Computed values

## Sn2CSi in P-6m2, #187
r2SCAN+SOC results
heat of formation: 0.67 eV/atom

## GaSnRbF6 in P1, #1
PBEsol results
heat of formation: -2.59 eV/atom

## Zn5BeTe6 in P3m1, #156
r2SCAN results
heat of formation: -0.53 eV/atom

## AlGa2BP4 in P3m1, #156
RPA@r2SCAN results
heat of formation: -0.39 eV/atom

## TiAlSiN in P63mc, #186
HSE06 results
remark: doubtful: it includes the strain energy of another functional's geometry
heat of formation: -0.38 eV/atom

## Sc2MgO4 in Imma, #74
BEEF-vdW results
heat of formation: -3.35 eV/atom

## VNbB4 in Pmma, #51, superlattice with 2/2 periodicity
r2SCAN results
heat of formation: -0.73 eV/atom

## AgPdScY in Amm2, #38
LDA results
remark: doubtful: it includes the strain energy of another functional's geometry
heat of formation: -0.55 eV/atom

## Ga4Zn2Ca in I4/mmm, #139
BEEF-vdW results
heat of formation: -0.19 eV/atom

## CaAgAsO4 in Cmcm
MACE-MPA-0+D3(BJ) (machine-learned potential) results
heat of formation: -1.85 eV/atom

## VZr2CN in C2, #5
LDA results
heat of formation: -1.08 eV/atom

## HfPtS2 in R-3m
r2SCAN+SOC results
heat of formation: -0.99 eV/atom

## In3Al3P5Bi in Cm, #8
PET-OMat-S (machine-learned potential) results
heat of formation: -0.28 eV/atom

## AlInSc2N4 in C2/m, #12
PET-OMAD-S+D3(BJ) (machine-learned potential) results
heat of formation: -1.39 eV/atom

## Nb6C2N in P312
LDA results
heat of formation: -0.84 eV/atom

## PbSnSi2S6 in P312, #149
rVV10 results
heat of formation: -0.60 eV/atom

## InAu6 in P4/mmm, #123
SevenNet-l3i5 (machine-learned potential) results
heat of formation: -0.02 eV/atom

## TiClBr3 in Cc, #9
rVV10 results
heat of formation: -1.55 eV/atom

## InCd2Ca in Fm-3m, #225
PET-OMAD-S (machine-learned potential) results
heat of formation: -0.30 eV/atom

## SnCdSSe in R-3m, #166
r2SCAN results
heat of formation: -0.54 eV/atom

## AuCu2 in Immm, #71
r2SCAN results
heat of formation: -0.03 eV/atom

## Mg6TeS5 in Cm
r2SCAN results
heat of formation: -1.54 eV/atom

## alpha-quartz SiO2 in P3221, #154
PBEsol+D3 results
heat of formation: -2.78 eV/atom
experiment: formation enthalpy -3.1475 eV/atom (α-quartz, 298 K, fluorine bomb calorimetry)

## AgBa2N in R3m, #160
PBEsol results
heat of formation: -0.35 eV/atom